Calculated properties

Task: estimate the PBE result for tetragonal CaBa2TeO6 (space group I4/m, no. 87) (remark: doubtful).
Answer: mean distance to the nearest neighbour 2.175 Å, lattice constant c 8.511 Å and mean distance from the Te site to its 6 nearest neighbours 1.957 Å

Q: What does PBEsol give for orthorhombic Mo3W4 (space group Fmmm, no. 69) (+1% biaxial strain in the (001) plane, other dimensions held)?
A: The mean distance to the nearest neighbour is 2.728 Å, the shortest distance from Mo to its first shell of neighbours is 2.726 Å and the longest distance from Mo to its first shell of neighbours is 2.755 Å.

Q: What does PBEsol give for cubic Ti3ScN4 (space group Pm-3m, no. 221) (on the lattice of ScAl3N4)?
A: The mean distance to the nearest neighbour is 2.094 Å and the mean distance from the Ti site to its 6 nearest neighbours is 2.094 Å.

Task: estimate the PBEsol result for Ca2Ta2O7 (space group Fd-3m) (+1.5% biaxial strain in the (111) plane, other dimensions held).
Answer: mean distance to the nearest neighbour 2.063 Å, shortest distance from O to its first shell of neighbours 1.976 Å and longest distance from O to its first shell of neighbours 2.284 Å

Task: estimate the r²SCAN result for rhombohedral HgCdS2 (space group R3m, no. 160) (+2.4% biaxial strain in the (0001) plane, other dimensions held).
Answer: mean distance to the nearest neighbour 2.593 Å, shortest distance from S to its first shell of neighbours 2.586 Å and longest distance from S to its first shell of neighbours 2.611 Å

Q: What does PBE give for tetragonal Al3RhNi2 (space group P4/mmm, no. 123) (on the lattice of Ir2RhAl3)?
A: The mean distance to the nearest neighbour is 2.598 Å and the mean distance from the Ni site to its 8 nearest neighbours is 2.587 Å.

Q: What does PBE+D3(BJ) give for orthorhombic WMo3S8 (space group Pmm2, no. 25) (+1.6% biaxial strain in the (010) plane, other dimensions held)?
A: The mean distance to the nearest neighbour is 2.411 Å, the shortest distance from Mo to its first shell of neighbours is 2.411 Å and the longest distance from Mo to its first shell of neighbours is 2.419 Å.

Task: estimate the PBE+D3(BJ) result for tetragonal CoS (space group P4/nmm, no. 129) (on the lattice of FeS).
Answer: mean distance to the nearest neighbour 2.168 Å and mean distance from the Co site to its 4 nearest neighbours 2.168 Å

Task: estimate the PBEsol result for hexagonal CoRh (space group P-6m2, no. 187) (+2.4% biaxial strain in the (10-10) plane, other dimensions held).
Answer: mean distance to the nearest neighbour 2.610 Å, shortest distance from Rh to its first shell of neighbours 2.610 Å and longest distance from Rh to its first shell of neighbours 2.683 Å

Q: What does PBE give for tetragonal AlSi2TaO8 (space group I-4m2, no. 119) (on the lattice of ScSi2TaO8)?
A: The mean distance to the nearest neighbour is 1.732 Å and the mean distance from the Al site to its 8 nearest neighbours is 2.175 Å.

Q: What does r²SCAN give for monoclinic Sn2Ni3Sb2 (space group C2/m, no. 12) (on the lattice of Ni3Sn2Bi2)?
A: The mean distance to the nearest neighbour is 2.633 Å and the mean distance from the Sb site to its 5 nearest neighbours is 2.700 Å.

Q: What does LDA give for orthorhombic Zr2PbBaO6 (space group Pmm2, no. 25) (+1.5% uniaxial strain along [001]) (remark: doubtful)?
A: The mean distance to the nearest neighbour is 2.148 Å and the shortest distance from Ba to its first shell of neighbours is 2.815 Å.

Task: estimate the PBE result for monoclinic FeMnB8 (space group P2/m, no. 10) (+2.25% shear strain between [100] and [010]).
Answer: mean distance to the nearest neighbour 1.768 Å, shortest distance from B to its first shell of neighbours 1.706 Å and longest distance from B to its first shell of neighbours 2.156 Å

Task: estimate the PBE result for a 2D sheet of TaWTe4 (+0.75% biaxial strain in its plane).
Answer: mean distance to the nearest neighbour 2.787 Å, height between the outermost atoms 4.280 Å, shortest distance from Ta to its first shell of neighbours 2.773 Å and longest distance from Ta to its first shell of neighbours 2.959 Å

Task: estimate the r²SCAN result for HfZrW2P4 (space group Pmm2) (-2.25% biaxial strain in the (010) plane, other dimensions held).
Answer: mean distance to the nearest neighbour 2.469 Å, shortest distance from W to its first shell of neighbours 2.408 Å and longest distance from W to its first shell of neighbours 2.506 Å

Task: estimate the rev-vdW-DF2 result for trigonal Ga2PBr (space group P3m1, no. 156) (on the lattice of Ga2PCl).
Answer: mean distance to the nearest neighbour 2.553 Å and mean distance from the Br site to its 3 nearest neighbours 2.784 Å

Task: estimate the r²SCAN result for a 2D sheet of SnHfTe4.
Answer: mean distance to the nearest neighbour 2.901 Å, height between the outermost atoms 3.500 Å, lattice constant a 3.982 Å, lattice constant b 7.244 Å and mean distance from the Te site to its 3 nearest neighbours 2.933 Å

Task: estimate the PBEsol result for orthorhombic VTiO4 (space group Pmn21, no. 31) (+1.5% biaxial strain in the (001) plane, other dimensions held).
Answer: mean distance to the nearest neighbour 1.904 Å, shortest distance from Ti to its first shell of neighbours 1.921 Å and longest distance from Ti to its first shell of neighbours 2.088 Å

Task: estimate the PBEsol result for TiTaC2 (space group R-3m) (on the lattice of HfTaC2).
Answer: mean distance to the nearest neighbour 2.262 Å and mean distance from the Ti site to its 6 nearest neighbours 2.261 Å

Task: estimate the PBE result for a 2D sheet of GeBiSbTe4 (+3% uniaxial strain along a shortest lattice vector, other dimensions held).
Answer: mean distance to the nearest neighbour 3.025 Å, height between the outermost atoms 10.81 Å, shortest distance from Bi to its first shell of neighbours 3.062 Å and longest distance from Bi to its first shell of neighbours 3.298 Å

Task: estimate the PBEsol result for rhombohedral Cu2Ni2Co (space group R3m, no. 160) (-1.5% biaxial strain in the (0001) plane, other dimensions held).
Answer: mean distance to the nearest neighbour 2.421 Å, shortest distance from Cu to its first shell of neighbours 2.430 Å and longest distance from Cu to its first shell of neighbours 2.504 Å

Q: What does r²SCAN give for monoclinic ZnMg7O8 (space group P2/m, no. 10) (+1.2% shear strain between [100] and [010])?
A: The mean distance to the nearest neighbour is 2.091 Å, the shortest distance from Zn to its first shell of neighbours is 2.123 Å and the longest distance from Zn to its first shell of neighbours is 2.141 Å.

Task: estimate the PBEsol result for Ruddlesden–Popper V2Sr3O7 (space group I4/mmm, no. 139) (+2% uniaxial strain along [001], other dimensions held).
Answer: mean distance to the nearest neighbour 2.093 Å, shortest distance from V to its first shell of neighbours 1.898 Å and longest distance from V to its first shell of neighbours 2.002 Å

Q: What does r²SCAN give for orthorhombic NbZrHf2N4 (space group Cmmm, no. 65) (-4.5% uniaxial strain along [001], other dimensions held)?
A: The mean distance to the nearest neighbour is 2.204 Å, the shortest distance from N to its first shell of neighbours is 2.202 Å and the longest distance from N to its first shell of neighbours is 2.261 Å.

Q: What does PBEsol give for triclinic Ag4Rh (space group P-1, no. 2) (on the lattice of CoAg4)?
A: The mean distance to the nearest neighbour is 2.783 Å and the mean distance from the Rh site to its 12 nearest neighbours is 2.795 Å.

Q: What does PBEsol give for a 2D sheet of MoWS4?
A: The mean distance to the nearest neighbour is 2.402 Å, the height between the outermost atoms is 3.462 Å, the lattice constant a is 3.144 Å, the lattice constant b is 5.658 Å and the mean distance from the S site to its 3 nearest neighbours is 2.427 Å.

Task: estimate the PBE result for cubic SnAgNi2 (space group Fm-3m, no. 225) (on the lattice of Ni2PdSn).
Answer: mean distance to the nearest neighbour 2.643 Å and mean distance from the Ag site to its 8 nearest neighbours 2.643 Å

Task: estimate the PBEsol result for tetragonal Ti2SrBaO6 (space group P4/mmm, no. 123) (on the lattice of BaSrHf2O6).
Answer: mean distance to the nearest neighbour 2.226 Å and mean distance from the Ti site to its 6 nearest neighbours 2.071 Å

Q: What does PBEsol give for cubic Pd3Sc (space group Pm-3m, no. 221) (on the lattice of ScAl3)?
A: The mean distance to the nearest neighbour is 2.880 Å and the mean distance from the Pd site to its 12 nearest neighbours is 2.880 Å.

Task: estimate the PBE result for Sn5SeTe4 (space group C2/m) (on the lattice of Pb5SeTe4).
Answer: mean distance to the nearest neighbour 3.202 Å and mean distance from the Sn site to its 6 nearest neighbours 3.249 Å

Task: estimate the PBE result for monoclinic Al6P2As3Sb (space group Cm, no. 8) (+1.6% uniaxial strain along [001], other dimensions held).
Answer: mean distance to the nearest neighbour 2.460 Å, shortest distance from P to its first shell of neighbours 2.425 Å and longest distance from P to its first shell of neighbours 2.436 Å

Q: What does r²SCAN give for orthorhombic GaInAs2 (space group Pmn21, no. 31) (on the lattice of InGaP2)?
A: The mean distance to the nearest neighbour is 2.410 Å and the mean distance from the As site to its 4 nearest neighbours is 2.462 Å.